DFT results

nickel silicide NiSi2 (Fm-3m, No. 225), Ga-for-Ni substitution (Ga_Ni), chemical potentials bounded by the elemental phases or spontaneous vacancy formation, competing compounds not considered / PBEsol on r2SCAN geometries (remark: not checked against measurements) / heat of solution of bulk gallium at the Ni-rich limit: 3.44 eV / heat of solution of bulk gallium at the Si-rich limit: 2.09 eV
TiB2 (P6/mmm), Pt on Ti's site / PBEsol on r2SCAN geometries (remark: not checked against measurements; may not be converged with the cell's size) / dissolution energy of Pt with elemental bulk Pt and Ti as reference states: 5.92 eV
the gas-phase ligand exchange SiBr4 + Al(C2H5)3 → SiBr3CH2CH3 + Al(C2H5)2Br / r2SCAN-D4//ωB97X-D3(BJ) (remark: not checked against measurements) / ΔHr(T = 298 K): -124.8 kJ/mol
AlN(0001) with 75% F coverage relative to the top-layer Al sites, surface Al atom (bonded to 3 N and F; 1.8 Å below the adsorbate-free surface's top heavy atom) beside intact adsorbed ZrCl4, at a coverage of 1.00/nm² / PBEsol ΔSCF on r2SCAN+rVV10 geometries (remark: its lab check passed, but had no case like this; the slab has an unscreened polarization field; the slab's own field lowers the top's lines by roughly 0.55 eV against the substrate's; its calibration, in a metal, may not carry over; a bond of the surface opens) / BE(Al 2p3/2) relative to E_vac of the surface prior to adsorption (single-line experimental calibration): 80.66 eV
clean ruthenium (0001) surface, ordered monolayer of the thiol C6H5F9S (R-SH → RS* + ½ H2, R = 1H,1H,2H,2H-perfluorohexyl), coverage 3.17 molecules nm⁻², 2 per surface cell / rev-vdW-DF2 (remark: this kind of calculation missed its lab check; such changes were mostly too negative) / work function difference (coated minus uncoated): -0.16 eV
Ga2O3 glass, one Ne atom / PBE0-D3(BJ) on r2SCAN+rVV10 geometries (remark: not checked against measurements; a learned potential made the glass) / dissolution energy at the most favourable site (referenced to the free gas, negative for binding, 5-cell median): 0.28 eV
hexagonal La2O3, vacancy-N pair (Vac_La–N_O), charge +4, at a 4-fold site of O, C1 symmetry, local vibrational mode: the 3rd highest of 6, mostly of atoms other than the defect's N / HSE06 at r2SCAN's lattice (remark: its lab check passed, but had no case like this) / vibrational frequency in the harmonic approximation: 1140 cm⁻¹
reactant complex of the gas-phase abstraction Ti(N(CH3)2)2Cl2 + NH2 → Ti(CH3NCH2)(N(CH3)2)Cl2 + NH3, multiplicity: doublet / ωB97M-V//ωB97X-D3(BJ) (remark: not checked against measurements) / enthalpy change from the free reactants at 298 K: -40.3 kJ/mol
C interstitial near the SiO2/4H-SiC(1-100) interface, 1.1 Å from interface 1 on the a-SiO2 side, q = +2: 1 C + 1 O neighbours, q = -2: 1 O + 2 Si neighbours / TASK (remark: one site in one model; includes a wider rearrangement of the stack; its rebonding leaves an atom further out short of a bond; the defect moves or rebonds away from this site; its depth differs with its charge; the same calculation in HSE06 missed its lab check) / effective electron correlation energy, U_eff, of the defect in charge state +1: 2.85 eV / effective electron correlation energy, U_eff, of the defect in charge state 0: -0.03 eV
rhodium silicide RhSi (Pnma, No. 62), freestanding 1.91 nm (001) film, atomic layers: 24, termination: Si on Rh (both surfaces), as-cut outer layer spacing: 0.93 Å / PBEsol on rescaled r2SCAN geometries (remark: not checked against measurements) / E − E_bulk per atom at 0 K: 0.210 eV per atom / excess energy per unit nominal surface area at 0 K: 2.37 J/m²
O vacancy near the amorphous SiO2/β-Ga2O3(010) interface, 2.4 Å into β-Ga2O3 from interface 1, site bonded to 4 Ga / HSE06 (remark: one site in one model; shallow levels aren't counted) / equilibrium charge state for EF at EV of β-Ga2O3: 2 e / stable charge state q for EF at conduction-band minimum of β-Ga2O3: 0.00 e
amorphous oxide of Ga and Zn in the atomic ratio 2:1, O atom (bonded to 2 Ga and 1 Zn; 3.50 Å from the defect) at an O vacancy holding two H (charge 0; as two H on metals; the missing O was bonded to 2 Ga and 1 Zn; nearest metals Ga at 2.0 Å, Zn at 2.0 Å, Ga at 2.3 Å, Ga at 3.2 Å and Ga at 3.2 Å) / HSE06 on r2SCAN geometries (remark: such values missed their lab check; a learned potential made the glass; the sign means little, as η is near 1) / C_Q(¹⁷O): -5.41 MHz
(Ga, P) co-doped rutile TiO2 with 1 Ga and 1 P on Ti sites in 16 formula units, lowest in energy of the arrangements tried, relaxed to σij = 0, P1 space group, indexed on the ideal rutile cell with a ≤ b / r2SCAN+rVV10 (remark: this method missed its lab check; the rutile cell can't hold a distortion that may lower it; the cell is polar, so this may be a frozen ferroelectric's response; undoped rutile TiO2 comes out much too soft) / soft TO mode frequency for E ∥ a: 69 cm⁻¹ / soft-mode frequency ωs in the b direction: 75 cm⁻¹ / frequency of the soft mode polarized along c: 69 cm⁻¹ / fraction of the a-axis ionic permittivity due to the soft mode: 0.21 / ratio of the soft-mode dielectric strength to the ionic permittivity along b: 0.26 / soft-mode share of the c-axis lattice permittivity: 0.31
Cl-terminated Si0.5Ge0.5(100)-(2×1) with one Cl per dimer atom, etch step (*Si)2SiCl2 + HCl(g) → (*Si)SiCl3 + *SiH (HCl breaking the Si-Si back bond; once the site has reacted with 1 Cl2), Si site with initial bond lengths Si–Cl 2.04 and 2.06 Å, Si–Si 2.33 and 2.33 Å, cleavage of the 2.33 Å bond, 1.22 nm² surface cell / HSE06-D3(BJ)//r2SCAN+rVV10 with a ωB97M-V cluster correction (remark: r2SCAN+rVV10 missed its lab check on barriers; includes the strain of a crowded layer; one random arrangement of the alloy) / ΔE‡ relative to the adsorbed reactants: 2.12 eV / TS energy relative to isolated reactants: 1.94 eV / reverse barrier: 2.82 eV / overall barrier height (largest energy of any state relative to any preceding state): 2.12 eV
non-crystalline InGaZnO4 formed by cooling at 270 kelvin per picosecond, O atom (bonded to 1 In, 1 Ga and 1 Zn; 3.38 Å from the defect) at interstitial H (charge -1; as a hydroxyl; nearest metals In at 2.4 Å, In at 2.6 Å, Zn at 2.6 Å, Zn at 2.8 Å and Ga at 2.9 Å) / HSE06 on r2SCAN geometries (remark: such values missed their lab check; a learned potential made the glass; it may ionize in a larger cell; metals trap two of the electrons, and in HSE06 such forms are almost never as stable as charge +1; includes a lasting rearrangement of the glass) / C_Q(¹⁷O): 4.83 MHz
CH3CH(CH3)OH* dissociation to CH3CH(CH3)O* + H* on I/Mo(110) with 5.3 I atoms/nm², lateral cell area: 1.12 nm² / harmonic transition-state theory on r2SCAN+rVV10//rev-vdW-DF2 (remark: the same calculation in rev-vdW-DF2 missed its lab check on clean surfaces' barriers; any barrier to entering the layer is left out; may be too fast, as any rise to the separated fragments isn't counted) / log10 of the reactive sticking coefficient at 300 °C, neglecting site blocking by the layer: -0.3